Simulation summary

Formula	Space group	System	Method	Remark	Result
Ge3SiO8	Immm	-3.6% uniaxial strain along [100]	PBE	-	maximum first-shell Si–neighbour separation r_max 1.918 Å; mean lateral strain ε_lat 1.388 %
AsSb3SeTe5	Cm	-	PET-OMAD-S (machine-learned potential)	doubtful: it includes the strain energy of another functional's geometry	formation energy -0.07 eV per atom
Co3Ni2Si10	C2/m	-2.4% biaxial strain in the (001) plane	GFN1-xTB (tight binding)	-	V/N 14.0 Å3/atom
Al2InSb3	P3m1	-	PBE	-	V/N 32.3 Å3/atom
Ca3Si8Sr	C222	-3.6% uniaxial strain along [010]	PET-OMat-S (machine-learned potential)	-	V/N 21.2 Å3/atom
Hf2O8SiTi	I-4m2	+2.4% uniaxial strain along [110]	GW (G0W0@PBE)	-	theoretical E_gap 6.13 eV
V2RhPd2Ga	P-3m1	-	PBE	-	net magnetization 0.00 μB per atom
AsGaIn3Sb3	Pmm2	+5.4% shear strain between [100] and [010]	r2SCAN	-	average distance from each atom to its closest neighbor 2.722 Å; minimum first-shell distance around Sb 2.685 Å; maximum first-shell Sb–neighbour separation r_max 2.814 Å